Simulation summary

bare CoSi2(111), ending in a Si-Co-Si trilayer, Cl atom (in Cl2OW; bonded to W) of reacted WOCl4 (split into Cl2OW (on Co and Si), Cl (on Si) and Cl (on Co and Si)), coverage 0.91 per nm²; r²SCAN+rVV10 (remark: other products may be lower); d(Cl–W): 2.30 Å; Δz above the uppermost heavy atom of the adsorbate-free surface: 3.1 Å